{"formula": "Si(100)-(2×1):H,OH (one of each per dimer, OH at the same end of every dimer in a row)", "case": "band of the Mo-Cl stretch of Cl bonded to Mo (mixed with the skeletal bend at Mo bonded to Cl and three O; one mode per cell) at the reacting site after the step O-H* + MoO2Cl2 → O-MoO2Cl* + HCl, 1.2 nm² cell", "xc": "r2SCAN+rVV10", "remark": "not checked against measurements; this method's intensities are noisy on Si and Ge, and weak ones by twofold or more; the product may have lower forms", "infrared intensity (per cell, field normal to the surface) [km/mol]": 28}
{"formula": "amorphous SiO2 with 4.1 Si-CH3 per nm²", "case": "band of the symmetric Si-C stretch of CH3 bonded to Si (mixed with the rock of CH3 bonded to Si; motion of the slab's own bonds; one mode per cell), 1.5 nm² cell", "xc": "PBEsol", "remark": "not checked against measurements; one small patch, and a learned potential made the glass; less sure, as it couples to atoms that were held; rough, from few k-points", "infrared intensity (per cell, summed over both in-plane directions) [km/mol]": 13}
{"formula": "β-Si3N4(0001) with 6.0 NH2 and 6.0 NH per nm²", "case": "band of the rock of CH3 bonded to N (mixed with the antisymmetric deformation of CH3 bonded to N; the highest in wavenumber of 4 such; one mode per cell) at the reacting site after the step N-H* + SiMe3(NMe2) → N-SiMe2(NMe2)* + CH4, 1.5 nm² cell", "xc": "PBEsol", "remark": "not checked against measurements; the product may have lower forms; rough, from few k-points", "infrared intensity (per cell, summed over both in-plane directions) [km/mol]": 53}
{"formula": "Ge(100)-(2×1):H,OH (one of each per dimer, OH at the same end of every dimer in a row)", "case": "band of the Ge-H stretch of GeH bonded to three Ge (4 modes per cell), 1.3 nm² cell", "xc": "PBEsol", "remark": "not checked against measurements", "infrared intensity (per cell, field normal to the surface) [km/mol]": 69}
{"formula": "hydroxyl-terminated monoclinic HfO2(-111) with 2.3 terminal and 2.3 bridged OH per nm²", "case": "band of the C-C stretch of CH bonded to two C (mixed with the bend of CH bonded to two C; skeletal bend at CH bonded to two C; the 3rd highest in wavenumber of 3 such; one mode per cell) at the reacting site after the step OH* + aniline → NHPh* + H2O, 1.3 nm² cell", "xc": "r2SCAN+rVV10", "remark": "not checked against measurements; the product may have lower forms", "infrared intensity (per cell, field normal to the surface) [km/mol]": 0.6}
{"formula": "H-passivated Si0.5Ge0.5(100)-2×1 surface with one H atom per dimer atom", "case": "band of the Hf-Si stretch of Si bonded to three Ge and Hf (mixed with the motion of the slab's own bonds; Hf-Cl stretch of Cl bonded to Hf; one mode per cell) at the reacting site after the step Si-H* + HfCl4 → Si-HfCl3* + HCl, 1.2 nm² cell", "xc": "r2SCAN+rVV10", "remark": "not checked against measurements; this method's intensities are noisy on Si and Ge, and weak ones by twofold or more; one random arrangement of the alloy; the product may have lower forms; less sure, as it couples to atoms that were held", "infrared intensity (per cell, field normal to the surface) [km/mol]": 7.4}
{"formula": "AlN(10-10) with all Al on-top sites singly occupied by NH2 and all N on-top sites by H", "case": "band of the wag of NH2 bonded to Al (one mode per cell) at the reacting site after the step N-H* + Hf(NMe2)4 → N-Hf(NMe2)3* + HNMe2, 0.9 nm² cell", "xc": "PBEsol", "remark": "not checked against measurements; the product may have lower forms; less sure, as it couples to atoms that were held", "infrared intensity (per cell, field normal to the surface) [km/mol]": 1.2}